DFT results

- Pd2Se6Te (R-3): LDA density 7.45 g/cm^3, D(E_F) 0.49 per eV per atom